Simulation summary

amorphous In-Ga oxide (In:Ga = 2:1), O atom (bonded to 3 In and 1 Ga; 3.41 Å from the defect) at an O vacancy (charge +2; the missing O was bonded to 4 In; nearest metals In at 2.3 Å, In at 2.3 Å, In at 2.5 Å, In at 2.7 Å and Ga at 3.8 Å) by HSE06 on r2SCAN geometries (remark: such values missed their lab check; a learned potential made the glass) -> ¹⁷O quadrupole coupling constant (C_Q) -1.71 MHz
Cl-doped amorphous In-Zn-O (one Cl_O, In:Zn = 1:1), parent site O, CN = 4: Zn (1.93 Å), In (2.11, 2.13, 2.62 Å) by HISS (remark: a learned potential made the glass; not checked against measurements; one site in one model; includes a lasting rearrangement of the glass) -> Fermi level, counted upwards from the conduction band minimum, at which the ion takes two electrons and parts into a neutral O vacancy and a distant ion (charge +1) 0.98 eV
amorphous In-Zn-O with In:Zn = 2:1, Zn atom (bonded to 4 O; 3.20 Å from the defect) at an O vacancy with one H 2.8 Å away (charge -1; as H on metal; the missing O was bonded to 3 In; the metals nearest to the vacant site are In at 1.4 Å, Zn at 2.0 Å, Zn at 2.4 Å, In at 2.5 Å and Zn at 3.2 Å) by LAK on r2SCAN geometries (remark: such values missed their lab check; a learned potential made the glass; the structure isn't a minimum in HSE06; it may ionize in a larger cell; metals trap two of the electrons, and in HSE06 such forms are almost never as stable as charge +1) -> C_Q(⁶⁷Zn) 14.2 MHz
amorphous 2:3:1 indium-gallium-zinc oxide, In atom (bonded to 6 O at 2.14 to 2.56 Å), no defects, quench #5 by HSE06 on r2SCAN geometries (remark: such values missed their lab check, which had only other elements; a learned potential made the glass) -> ¹¹⁵In nuclear quadrupole coupling constant (C_Q) 277 MHz
amorphous In-Ga-Zn oxide (In:Ga:Zn = 4:2:3), Zn atom (bonded to 3 O and 1 H; to 4 O without the defect; 1.84 Å from the defect) at an O vacancy holding two H (charge 0; as two H on metals; the missing O was bonded to 1 In, 1 Ga and 2 Zn; nearest metals Ga at 1.6 Å, Zn at 1.9 Å, In at 2.5 Å, Zn at 2.7 Å and Zn at 3.4 Å) by LAK on r2SCAN geometries (remark: such values missed their lab check; a learned potential made the glass) -> C_Q(⁶⁷Zn) -23.8 MHz
monoclinic ZrO₂ (P21/c), lattice-matched to the polar phase's (101) plane under +1% biaxial strain, in its own preferred orientation by energy by HSE06 on r2SCAN+rVV10 geometries (remark: not checked against measurements) -> shift of the highest occupied level from its position in the polar Pca2_1 film, using anion alignment -0.29 eV, conduction band edge relative to that of the polar Pca21 film, with levels aligned at the anions -0.26 eV
anatase TiO2 (I41/amd), Co on Ti's site, net spin 4 μB at charge -1 and 3 μB at charge -2 by DD-r2SCAN (remark: the host also self-traps holes; such values missed their lab check) -> emission FWHM at 0 K for hole capture in charge state -2 0.56 eV
surface reaction CHCCHCHCHCC_ads → CCCHCHCHCC_ads + H_ads on single-crystal Rh(100) by RPBE//rev-vdW-DF2 (remark: not checked against measurements) -> reaction energy with each species adsorbed separately 0.34 eV
bare W(110) surface, ordered monolayer of the carboxylic acid C12H22O2 (R-COOH → RCOO* + ½ H2, R = undec-10-enyl), grafting density 4.72 molecules/nm², 1 per simulation cell by BEEF-vdW on rev-vdW-DF2 geometries (remark: not checked against measurements) -> substrate workfunction (WF) before SAM deposition 5.07 eV
Ni(Me-amd) adsorbed on Al-terminated Ni2Al3(10-11), Me-amd: N,N'-dimethylacetamidinate by r2SCAN+rVV10//rev-vdW-DF2 (remark: the same calculation in rev-vdW-DF2 missed its lab check) -> formation energy (reference phases: Ni(s), CH₄(g), NH₃(g), H₂(g)) 2.63 eV
monoclinic HfO₂ (P2₁/c), Be_Hf, charge -1, spin 1/2, about C1 symmetry, nucleus: Hf with 7 O at 2.03 to 2.24 Å, 2.24 Å from the atom with the most spin by PBEsol on HSE06 geometries (remark: this charge is never the stable one) -> ∫(ρ↑ − ρ↓) dV over the atom's Voronoi cell -0.005 electrons
Si, Pd_Si by r2SCAN meta-GGA (remark: the spin is unsure) -> number of unpaired spins in charge state +2 0.0, number of unpaired spins in charge state +1 1, local magnetic moment on the Pd atom in charge state +1, within its PAW sphere 0.17 μ_B
CH₃OH* + F* → CH₃O* + HF* over Ru(0001) at an F precoverage of 11.8 per nm², slab cell with a surface area of 1.02 nm² by rev-vdW-DF2 (remark: not checked against measurements; an adsorbed state may be short-lived) -> reaction energy with each species adsorbed separately -0.26 eV
Nb (Im-3m), Al_Nb at the 1/2⟨111⟩ edge dislocation, dislocation with b = 1/2⟨111⟩ lying along ⟨112⟩ in the (110) slip plane, defect–image distance 8.0 Å along the line by GGA-PBEsol -> nearest-neighbor distance of Al at the dislocation core 2.60 angstrom, Löwdin charge on Al at the dislocation core -0.56 e, separation between the most favourable binding site and the centre of the dislocation core 0.8 angstrom, Voronoi excess volume of its most favourable core site before segregation -3.1 %
gas-phase reaction MoH2Cp2 + Si(NH2)(OSiH3)3 → MoH(NH2)Cp2 + SiH(OSiH3)3, second reactant: a molecular model of an amino group on oxide; surface modeled: silicon oxynitride by PBE0-D3(BJ)//ωB97X-D3(BJ) (remark: not checked against measurements; part of the path wasn't followed, so the barrier may be higher) -> H(TS) − H(separated reactants) at 298 K on the singlet (S = 0) surface 170.1 kJ/mol
nucleophilic cleavage by F⁻ of the Si–N bond in the SiF₃-N(SiH₃)₂ cluster model of Si3N4 in aqueous media, 1 supplementary explicit water, [etchant] 1 mol/L, associative route offered as an alternative to the lowest one found by ωB97M-V/C-PCM//B3LYP-D4 (remark: this method missed its lab check; rough, as a constrained structure stands in for a saddle; with so few waters the barrier may be far off; ωB97M-V's Si-N barriers are far below those from measured etch rates) -> Gibbs free energy barrier at 25 °C (largest rise from the reactants or any preceding minimum) 77.1 kJ/mol
Ti₂N (P4₂/mnm), S bound to the Ti vacancy, sulfur with 5 Ti and 4 N in its coordination shell by r2SCAN+rVV10 on rescaled r2SCAN geometries (remark: not checked against measurements; the lowest interstitial has a host atom off its site, which may take a high barrier to reach; in the undisturbed crystal it would dissolve less, bind to vacancies more strongly and perhaps move faster) -> interstitial S–vacancy binding energy without zero-point correction (positive = attractive) 1.44 eV, S–vacancy binding energy (relative to interstitial S, positive for attraction, with r2SCAN ZPE correction) 1.46 eV
F_O in a-InGaZnO₄ (cooling rate 3 K/ps), at the oxygen site whose three bonds to gallium measured 1.89, 1.89 and 1.92 Å before defect formation by HSE06 (relaxed in HSE06) (remark: a learned potential made the glass; not checked against measurements; one site in one model; one of its charges may have a lower form; includes a lasting rearrangement of the glass) -> charge-state transition level (+/-) under the CBM -0.76 eV
lone Fe ad-atom directly on ZrN(100), with no layer in between by transition-state theory on r2SCAN+rVV10 (remark: this method missed its lab check on barriers; the program warned about an electronic state) -> adatom hop rate per path along the easy diffusion direction at 25 °C 6.3e-05 s⁻¹, adatom hop rate per path along the easy diffusion direction at 100 °C 0.17 s⁻¹, adatom hop rate per path along the easy diffusion direction at 250 °C 1400 s⁻¹, adatom hop rate per path along the easy diffusion direction at 400 °C 200000 s⁻¹
Pt on Si's site near the interface of pseudomorphic Si0.75Ge0.25 on Si(001), 1.9 Å into the Si from interface 1, at a site bonded to 4 Si by TASK (remark: one site in one model) -> spacing of the (q/q−1) and (q+1/q) charge transition levels, U_eff = ε(q/q−1) − ε(q+1/q), at q = +1 0.19 eV, spacing of the (q/q−1) and (q+1/q) charge transition levels, U_eff = ε(q/q−1) − ε(q+1/q), at q = 0 0.57 eV, spacing of the (q/q−1) and (q+1/q) charge transition levels, U_eff = ε(q/q−1) − ε(q+1/q), at q = -1 0.37 eV
gas-phase ion-pair formation e⁻ + WCl5(NHtBu) → WCl5⁻ + NHtBu⁺ (rearranged) + e⁻ by ωB97M-V//ωB97X-D3(BJ) (remark: not checked against measurements; far from the other functionals) -> reaction threshold energy from thermochemistry at 0 K 3.33 eV
InAlP2 (P-4m2), Er on Al's site by r2SCAN with HSE06 band edges -> only stable charge state q 0.00 e
gaseous Nb(OEt)5, name: pentaethoxoniobium by binary-encounter-Bethe (BEB) theory on G0W0 levels//ωB97X-D3(BJ) (remark: not checked against measurements) -> k_iz (Maxwellian, T_e = 2 eV) 8.8e-16 m³/s, k_iz (Maxwellian, T_e = 3 eV) 7.7e-15 m³/s, k_iz (Maxwellian, T_e = 5 eV) 5.3e-14 m³/s, k_iz (Maxwellian, T_e = 10 eV) 2.9e-13 m³/s
aqueous [NiF₄(H₂O)₂]⁻ ion, octahedrally coordinated, doublet spin state by ωB97M-V/SMD//B3LYP-D4 with no outer waters -> IAO partial charge of Ni 1.70 e, mean IAO partial charge on the F ligands -0.72 e, average net charge per water ligand from IAO population analysis 0.09 e, q_IAO(most positive H) 0.427 e, unpaired spin population on the Ni atom 0.94